Calculations on Sr2AlBiO6 (Fm-3m) (at 3 GPa) with DFT (r2SCAN) yield an effective mass of electrons of 0.22 mₑ.

With DFT (PBEsol), we obtain for Ba2ZrPbO6 (P4/mmm, #123) an effective mass of electrons of 0.29 mₑ.